Simulation summary

SnGeTe₃ in R3̄ by r2SCAN+rVV10 (remark: without LO-TO splitting) -> ω_max(Γ) 191 cm-1
TaHfK₂O₆ in Fm3̄m by SevenNet-l3i5 (machine-learned potential) (remark: without LO-TO splitting) -> ω_max(Γ) 848 cm-1
Ga₃RuSc₃Ge₂ in P6̄2m by SevenNet-0 (machine-learned potential) (remark: without LO-TO splitting) -> ω_max(Γ) 212 cm-1
Al₃PtRu₂ in Cmmm by PET-OMAD-S (machine-learned potential) (remark: without LO-TO splitting) -> ω_max(Γ) 350 cm-1